DFT results

CsIO6Pb (#149), at a pressure of 20 GPa
functional: DFT-r2SCAN
lowest q = 0 optical phonon frequency ν_opt (minus sign if imaginary): -88.75 1/cm
average ε∞: 3.993
long-wavelength refractive index n∞ averaged over polarisation directions: 1.998